rhombohedral ZnLaPO (R-3m, no. 166), uniaxially strained by -3% along [11-20] by MACE-MPA-0 (machine-learned potential) → average volume per atom 18.4 Å3/atom
cubic PbCuRh2 (Fm-3m, no. 225) by r²SCAN+SOC → average volume per atom 15.3 Å3/atom
SrAuP (P63/mmc) by DFT (r2SCAN) → average volume per atom 23.1 Å3/atom
rhombohedral copper(III) fluoride (R-3c, no. 167), -2.4% biaxial strain parallel to (10-10) by hybrid DFT (HSE06) → average volume per atom 12.2 Å3/atom
orthorhombic AlNiPtCo2Si (I212121, no. 24) by DFT (PBEsol) → average volume per atom 13.2 Å3/atom
MgZnS2 (P3m1) by DFT (PBEsol) → average volume per atom 20.9 Å3/atom
TiNbWAl9 (Fmm2) by PET-OMAD-S (machine-learned potential) → average volume per atom 15.2 Å3/atom
hexagonal CaBaSe2 (P63/mmc, no. 194) by WC → average volume per atom 29.9 Å3/atom
orthorhombic TlCs2Cl3 (Immm, no. 71), -0.75% biaxial strain parallel to (001) by PET-OMAD-S+D3(BJ) (machine-learned potential) → average volume per atom 35.4 Å3/atom
cubic CuMoNbTi (F-43m, no. 216) by r²SCAN+SOC → average volume per atom 15.5 Å3/atom
tetragonal La2GeMoO8 (I-4, no. 82) by vdW-DF-cx → average volume per atom 13.6 Å3/atom
rhombohedral Mg4KSb3 (R-3m, no. 166), +1% biaxial strain parallel to (0001) by MACE-MPA-0+D3(BJ) (machine-learned potential) → average volume per atom 29.2 Å3/atom